| Compound | Symmetry | System | Functional | Remark | Result |
|---|---|---|---|---|---|
| TaCrMo2N4 | P-6m2 | - | PET-OMat-S (machine-learned potential) | - | average volume per atom 10 Å³/atom |
| TiMo7 | C2/m | - | RPBE | - | DOS within ~0.2 eV of EF 0.518 states/eV per atom |
| FeCoPdCu | Pmmm | - | PBEsol | - | theoretical density 9.726 g/cm³; mean nearest-neighbor separation 2.525 angstrom; lattice parameter a 3.503 angstrom; cell length b 3.637 angstrom; c 3.817 angstrom; avg. NN distance at the Cu site (12 neighbors) 2.584 angstrom |
| Si3CSn2 | P3m1 | +4.5% biaxial strain in the (0001) plane | PBEsol | - | average volume per atom 22 Å³/atom |
| Cs5RbCl6 | P2/m | - | PET-MAD-S 1.6 (machine-learned potential) | - | average volume per atom 35 Å³/atom |
| Au2In2SeS3 | C2 | - | r2SCAN+D3(BJ)-ATM | - | E_form -0.5 eV/atom |
| HfZrS2Se2 | - | sheet, +1% biaxial strain in its plane | PBE | - | total energy per atom referenced to zero strain 2.001 meV/atom; mean in-plane stress (σxx + σyy)/2 (negative in compression) 0.830 N/m |
| KLiTa2O6 | R32 | - | PBEsol | - | CBM effective mass 0.48 m0 |
| YAlN2 | P-6m2 | - | PBE | - | average volume per atom 14 Å³/atom |
| PbHg3SeTe3 | P4/mmm | - | PBEsol | - | DOS within ~0.2 eV of EF 0.473 states/eV per atom |
| ScInGa2O6 | R3 | +1.5% biaxial strain in the (0001) plane, other dimensions held | MACE-MPA-0 (machine-learned potential) | - | total energy per atom referenced to zero strain 6.703 meV/atom; direction-averaged in-plane stress σip (positive for tension) 6.150 GPa |
| CdGe2Br6 | P-3m1 | - | rVV10 | - | bulk modulus 22 GPa |
| Ti2SiGe | Pmmm | - | PBEsol+SOC | - | DOS within ~0.2 eV of EF 0.615 states/eV per atom; ⟨vF⟩ 3.561 10⁵ m/s |
| Ir5Ni | P-6m2 | - | PET-OMat-S (machine-learned potential) | - | G_VRH 118.8 GPa; Young's modulus (Voigt–Reuss–Hill average) 316.1 GPa; elastic stiffness constant C11 530.5 GPa; elastic stiffness constant C12 208.1 GPa; elastic stiffness constant C13 201.9 GPa; elastic stiffness constant C33 511.4 GPa |
| Zr3Ti2O10 | I4/mmm | - | MACE-MPA-0 (machine-learned potential) | without LO-TO splitting | highest-frequency Γ mode without LO–TO splitting 659 cm^-1 |
| B2 CoFe | Pm-3m | +2% biaxial strain in the (001) plane, other dimensions held | MEAM (force field) | - | total energy per atom referenced to zero strain 12.37 meV/atom; direction-averaged in-plane stress σip (positive for tension) 8.080 GPa |
| Nb2WMo2 | R-3m | - | r2SCAN | - | average volume per atom 17 Å³/atom |
| HfTi3Si4 | Pmmm | - | PBEsol | - | DOS within ~0.2 eV of EF 0.560 states/eV per atom |
| InN | - | -2.25% biaxial strain in the (10-10) plane, other dimensions held | PBE | - | lowest zone-center optical phonon frequency (negative if imaginary) 80.08 cm^-1 |
| PtNiGeSi | Pm | - | PET-OMat-S (machine-learned potential) | without LO-TO splitting | highest-frequency Γ mode without LO–TO splitting 375 cm^-1 |
| spinel Y2CdS4 | Fd-3m | -1.5% biaxial strain in the (001) plane | GLLB-SC | - | CBM effective mass 0.27 m0 |
| Mg2ScTa | Pmm2 | -1% biaxial strain in the (001) plane | PBEsol | - | average volume per atom 20 Å³/atom |
| Si5Ge4Sn | R3m | at 2 GPa | GFN1-xTB (tight binding) | - | DOS within ~0.2 eV of EF 0.079 states/eV per atom |
| galena (PbS) | Fm-3m | +1.5% biaxial strain in the (001) plane, other dimensions held | optB86b-vdW | - | lowest zone-center optical phonon frequency (negative if imaginary) 35.23 cm^-1 |